Calculated properties

Q: What does DFT-LDA give for Ta₂V₂WCr (space group #99)?
A: The atomic volume is 14.3 Å3/atom.